First-principles data

| Formula | Symmetry | System | Theory | Result |
|---|---|---|---|---|
| IrIn₂ | Fm3̄m, cubic | neutral Ir_In center, calculated in a cell of 24 atoms | r2SCAN meta-GGA | density of states within about 0.4 eV of the Fermi energy 0.574 states/eV per atom |
| Ba₃Mg₃Au₆Zn₂Cd | C2, monoclinic | - | SevenNet-l3i5 (machine-learned potential) | shear modulus (VRH average) 11.00 GPa; VRH Young's modulus 30.33 GPa; highest zone-center phonon frequency of the computed cell 230.1 cm⁻¹; alloy formation enthalpy from the C2 parent compounds BaMgAu₂Zn and BaMgAu₂Cd 2.329 meV/atom; isotropic Poisson ratio (VRH) 0.378; vL (polycrystal) 2.609 km s⁻¹ |
| Co₁₁Pb₃Si₂ | P4/mmm, tetragonal | - | SevenNet-0 (machine-learned potential) | shear modulus (VRH average) 40.35 GPa; VRH Young's modulus 110.7 GPa; highest zone-center phonon frequency of the computed cell 362.6 cm⁻¹; isotropic Poisson ratio (VRH) 0.371 |
| Ca₂Au₈Sn | P1̄, triclinic | neutral V_Au center (next to 4 Au and 2 Sn), calculated in a cell of 33 atoms | GGA-PBEsol | mean outward relaxation of the nearest neighbours around the defect -0.357 Å; maximum host-atom displacement Δr_max 1.300 Å |
| Ga₃Al₂N₂As₃ | Cm, monoclinic | neutral Asᵢ center, calculated in a cell of 40 atoms | r²SCAN+D3(BJ) | total spin moment ms of the cell 0.998 Bohr magnetons; largest atomic spin magnetic moment 0.135 Bohr magnetons |
| PtSi2 | Fm-3m | Zn substituting for Pt, 1 in 16 | HSE06 hybrid DFT | density of states within about 0.4 eV of the Fermi energy 0.284 states/eV per atom |
| NaSnF2Cl | P21/m | (110) surface, 10.0 Å film | DFT-LDA | ionization potential (IP) 6.13 eV |
| TaMoAs₂ | P3̄m1, trigonal | Ti_Mo center, on 1 of 9 sublattice sites | r2SCAN meta-GGA | substitution energy -1.87 eV |
| Na₃NbSe₄(001) slab | I4̄3m, cubic | 14.7 Å thick film | TASK | ionization potential (IP) 6.15 eV |
| IrAu8 | I4/mmm | (110) surface, 12.2 Å film | r2SCAN meta-GGA | ⟨dNN⟩ 2.830 Å; slab thickness between the outermost nuclei 10.10 Å; minimum atomic pair distance r_min 2.810 Å |
| La4TeSe2S5 | P1 | - | r2SCAN meta-GGA | ρ 5.466 g/cm^3; ⟨dNN⟩ 2.733 Å; a 4.245 Å; b lattice parameter 8.459 Å; lattice parameter c 8.474 Å; mean Se NN distance 2.295 Å |
| zircon-type DyVO₄(110) slab | - | 7.6 Å thick film | GGA-PBEsol | electron affinity χ 5.76 eV |